DFT results

Compound & Symmetry & Case & Method & Remark & Result \\
\hline
Ga$_{2}$V$_{2}$Nb & P4/mbm & Ti atom occupying a vanadium lattice site (Ti$_{V}$), 1 in every 12 substituted & HISS & - & average DOS within approximately ±0.4 eV of the Fermi level 0.393 states/eV per atom \\
Sn$_{3}$AuPd$_{4}$Ba$_{2}$ & P-4m2 & neutral Au vacancy (V$_{Au}$), calculated in a cell of 40 atoms & r²SCAN & - & average DOS within approximately ±0.4 eV of the Fermi level 0.522 states/eV per atom \\
In$_{2}$Au$_{3}$Sb (010) & Cmcm & 11.1 Å thick & r2SCAN+SOC & doubtful & average DOS within approximately ±0.2 eV of the Fermi level 0.448 states/eV per atom \\
SrNiSn3 & I4mm & Ca substituting for Sr, 1 in 5 & GGA-PBEsol & - & energy of substitution 0.36 eV \\